Ca2Ag in #62, (110)-oriented surface, 3.5 Å slab
functional: r2SCAN+SOC
calculated electronic band gap: 0.00 eV